First-principles data

Q: What does r2SCAN+rVV10 give for the reaction Si3H8(g) → SiH(SiH3)2* + H* (dissociative adsorption; SiH(SiH3)2 goes to the Sn atom and H to the Ge atom) at neighbouring atoms of two dimers in one row (bare Ge and bare Sn) on adsorbate-free Ge(001)-(2×1) (slab model with a 2.56 nm² lateral cell) (remark: a state with two lone dangling bonds may have a lower, spin-polarized form)?
A: The length of the new Si-Sn bond in the product is 2.58 Å and the length of the new H-Ge bond in the product is 1.55 Å.